{"compound": "SnMnF6", "space_group": "P-1, #2", "system": "magnesium-on-manganese substitution, 1 in 4", "method": "LDA+U", "net magnetic moment of the simulation cell (spin only) [μ_B]": 5, "maximum atom-resolved spin moment [μ_B]": 4.659}
{"compound": "BeNaSb", "space_group": "P6_3/mmc, #194", "system": "germanium-on-antimony substitution, 1 in 8", "method": "GGA-PBEsol", "remark": "doubtful: the moment doesn't fit the electron count, so bands are partly filled on this k-mesh", "net magnetic moment of the simulation cell (spin only) [μ_B]": 0.507, "maximum atom-resolved spin moment [μ_B]": 0.062}
{"compound": "LaSbO4", "space_group": "C2/c, #15", "system": "fluorine-on-oxygen substitution (4-fold site), 1 in 16", "method": "WC", "net magnetic moment of the simulation cell (spin only) [μ_B]": 0.927, "maximum atom-resolved spin moment [μ_B]": 0.288}
{"compound": "Pd2GeO6", "system": "arsenic-on-oxygen substitution (next to 2 Ge and 1 Pd) in a sheet, 1 in 30", "method": "GGA-PBEsol", "net magnetic moment of the simulation cell (spin only) [μ_B]": 1, "maximum atom-resolved spin moment [μ_B]": 0.313}
{"compound": "double perovskite YBa2SbO6", "system": "hafnium-on-yttrium substitution, 1 in 4", "method": "GGA-PBEsol", "remark": "doubtful", "net magnetic moment of the simulation cell (spin only) [μ_B]": 0.554, "maximum atom-resolved spin moment [μ_B]": 0.028}
{"compound": "PbCdSe2", "space_group": "R3m", "system": "Sb substituting for Se (3-fold site), 1 in 14", "method": "vdW-DF-cx", "remark": "doubtful: the moment doesn't fit the electron count, so bands are partly filled on this k-mesh", "net magnetic moment of the simulation cell (spin only) [μ_B]": 0.782, "maximum atom-resolved spin moment [μ_B]": 0.368}
{"compound": "ZrSn2S2Se4", "space_group": "P3m1", "system": "Bi substituting for Sn (next to 3 S and 3 Se), 1 in 8", "method": "HLE16", "remark": "doubtful: the moment doesn't fit the electron count, so bands are partly filled on this k-mesh", "net magnetic moment of the simulation cell (spin only) [μ_B]": 0.558, "maximum atom-resolved spin moment [μ_B]": 0.062}
{"compound": "In2ScN3", "space_group": "P-3m1, #164", "system": "titanium-on-scandium substitution, 1 in 4", "method": "r²SCAN", "net magnetic moment of the simulation cell (spin only) [μ_B]": 0.958, "maximum atom-resolved spin moment [μ_B]": 0.706}
{"compound": "Ti2Pd2GaBi", "space_group": "I-42d", "system": "neutral Ti-on-Pd antisite, 24-atom cell", "method": "GGA-PBEsol", "remark": "doubtful: the moment doesn't fit the electron count, so bands are partly filled on this k-mesh", "net magnetic moment of the simulation cell (spin only) [μ_B]": 3.812, "maximum atom-resolved spin moment [μ_B]": 1.028}
{"compound": "Bi2Mn2Ca", "space_group": "P-3m1, #164", "system": "silver-on-manganese substitution, 1 in 12", "method": "r²SCAN", "remark": "doubtful: the moment doesn't fit the electron count, so bands are partly filled on this k-mesh", "net magnetic moment of the simulation cell (spin only) [μ_B]": 5.118, "maximum atom-resolved spin moment [μ_B]": 4.471}
{"compound": "GaIn2P3", "space_group": "P-4m2, #115", "system": "neutral vacant gallium site, 24-atom cell", "method": "GGA-PBEsol", "remark": "doubtful", "net magnetic moment of the simulation cell (spin only) [μ_B]": 0.155, "maximum atom-resolved spin moment [μ_B]": 0.041}
{"compound": "HfWO5", "space_group": "Pm", "system": "neutral O vacancy (site 5 of 10), 28-atom cell", "method": "BEEF-vdW", "remark": "doubtful: the moment doesn't fit the electron count, so bands are partly filled on this k-mesh", "net magnetic moment of the simulation cell (spin only) [μ_B]": 1.5, "maximum atom-resolved spin moment [μ_B]": 0.803}